crystal	space group	case	functional	result
Li2PtH2	Immm	neutral H vacancy, H-rich	DFT-r2SCAN	unrelaxed formation energy E_f 1.53 eV; net moment change 0.0 Bohr magnetons
CdTe0.257Se0.743	F-43m	random alloy	DFT-HSE06	calculated electronic band gap Eg with SOC included 1.26 eV; calculated bowing constant of the band gap 0.55 eV; SOC-corrected bandgap bowing parameter 0.63 eV
ScAl(BO3)2(10-14)	R-3	terminated by O over O and B, from the bulk band edges	DFT-HSE06	VBM depth below vacuum 8.70 eV
TiRu7O16	Immm	Ru_Ti + Ti_Ru antisite pair, charge: 0	DFT-r2SCAN	antisite pair formation energy (nearby sites) -0.19 eV